DFT results

rev-vdW-DF2//r2SCAN+rVV10 predicts that the removal of one surface atom as SiH2(g) on Si(100)-(2×1), with one H on each dimer atom, after adsorbing 1.7 HCl per nm² (1.18 nm² cell) (remark: not checked against measurements; a rebuilt layer, which a real surface needn't reach; an upper bound) has a removal energy (at the easiest site found, with any ligands taken from the surface) of 4.34 eV.